DFT results

With r2SCAN+rVV10, we obtain for PtP₂S₆ in C2, no. 5 an energy above hull of 8 meV/atom, a cohesive energy of 3.82 eV/atom, a density of 4.00 g/cm³ and a formation energy with spin-orbit coupling of -0.298 eV/atom.
With r²SCAN, we obtain for rock-salt GaN in Fm-3m an isochoric specific heat at 298 K of 0.472 J/(g K).
With r2SCAN+rVV10, we obtain for WMoTe₂Se₂ in P3m1, no. 156 (at a temperature of 600 K) a median speed (heat carriers along the best direction) of 2.1 km/s and a median lifetime (heat carriers along the best direction) of 19 ps.
Calculations on BaSc₂F₈ in C2, no. 5 with r²SCAN (remark: signs depend on the cell's orientation) yield a piezoelectric strain coefficient (d34) of -11.2 pC/N and a piezoelectric strain coefficient (d36) of -14.6 pC/N.
Calculations on Sr₂Mg(BO₃)₂ in C2/m, no. 12 with r²SCAN yield a mean on site force constant (Sr) of 122 N/m, a mean on site force constant (Mg) of 164 N/m, a mean on site force constant (B) of 621 N/m and a mean on site force constant (O) of 304 N/m.
Calculations on Ba₂InAlO₅ in P6₃/mmc, no. 194 with r²SCAN yield a mean electronic permittivity of 3.53.
With r²SCAN, we obtain for ordered PtCd₀.₅Zn₀.₅ in P4/mmm, no. 123 a mean on site force constant (Pt) of 132 N/m, a mean on site force constant (Cd) of 116 N/m and a mean on site force constant (Zn) of 123 N/m.
Calculations on electrons in LiSi in I41/a with HSE06 + SOC yield a Seebeck coefficient at 900 K (doping 1e+18 per cm³) of -45 μV/K, a Seebeck coefficient at 900 K (doping 1e+19 per cm³) of -109 μV/K, a Seebeck coefficient at 900 K (doping 1e+20 per cm³) of -245 μV/K and a Seebeck coefficient at 900 K (doping 1e+21 per cm³) of -113 μV/K.